DFT results

* Ga dangling bond (backed by three N) with Ge in place of the Ga near the interface of Al2SiO5 on GaN(0001), 0.8 Å into the GaN from interface 1, the Ga face, (0001), of GaN against Al2SiO5: DFT-HSE06 (remark: one site in one model; a hybrid's energy for a metal is a doubtful reference; not checked against measurements) passivation reaction energy (negative if exothermic) exchanging atoms with Ge and α-Ga (Fermi level at mid-gap of GaN) 1.35 eV